1. O vacancy near the interface of the (001) face of monoclinic HfO2 on amorphous SiO2, 0.6 Å from interface 2 in a-SiO2, coordinated by 1 Hf and 1 Si: r²SCAN (remark: one site in one model; the same calculation in HSE06 missed its lab check) (0/-1) charge transition level above the VBM of monoclinic HfO2 4.46 eV